Simulation summary

a-HfO2 (6.7 OH/nm²), reaction O-H* + HfI4 → O-HfI3* + HI at a full inhibitor layer of bis(dimethylamino)dimethylsilane (bound by SiMe2(NMe2)2 + H* → SiC4H12N* + C2H7N; 1.7 per nm²), cell footprint 1.19 nm², gas pressure set to 10 Pa; transition-state theory on HSE06-D3(BJ)//r2SCAN+rVV10 (remark: not checked against measurements; an unconfirmed saddle; one patch of a glass that a learned potential made; other bonds change too; with estimated vibrations); log10 of the reverse rate constant in s⁻¹ at 250 °C: -4.1; log10 of the reaction probability per surface collision at 250 °C: 0.0
clean Cu(111), reaction [C6H12S]H* + RuO4 → [C6H12S]ORuO2(OH)* at a full inhibitor layer of hexanethiol (bound by HexSH → C6H13S* + ½ H2; 6.1 per nm²), cell footprint 1.48 nm², gas pressure set to 10 Pa; transition-state theory on rev-vdW-DF2//r2SCAN+rVV10 (remark: not checked against measurements; from a constrained structure, not a true saddle; other bonds change too; the top may be a constrained point on the way into the layer; with estimated vibrations); log10 of the reverse rate constant in s⁻¹ at 250 °C: -7.3
W(110)-(2×1)-O (0.5 ML, threefold hollow sites), reaction Hf(NMe2)4 → C8H23HfN4* + H* (by C-H scission, on the surface's metal atoms; Hf(NMe2)4 = tetrakis(dimethylamido)hafnium), cell footprint 1.13 nm², gas pressure set to 10 Pa; transition-state theory on optB88-vdW//r2SCAN+rVV10 (remark: r2SCAN+rVV10 missed its lab check on sticking probabilities; with estimated vibrations); log10 of the reverse rate constant in s⁻¹ at 250 °C: 10.0; log10 of the reaction probability per surface collision at 250 °C: 0.0
a-Si3N4 with 4.3 NH2/nm² and 4.3 NH/nm², reaction N-H* + MoCl5 → N-MoCl4* + HCl at a full inhibitor layer of pinacolborane (bound by HBpin + H* → BC6H12O2* + H2; 1.7 per nm²), cell footprint 1.16 nm², gas pressure set to 10 Pa; transition-state theory on optB88-vdW//r2SCAN+rVV10 (remark: not checked against measurements; its edge-sharing tetrahedra may be unusually reactive; one patch of a glass that a learned potential made; other bonds change too; the slab has a lower form; with estimated vibrations); log10 of the reverse rate constant in s⁻¹ at 400 °C: 6.0; −kB d ln k_des/d(1/T) of the gaseous product at 400 °C: 0.44 eV; base-10 logarithm of the product desorption rate constant in s⁻¹ at 400 °C: 12.7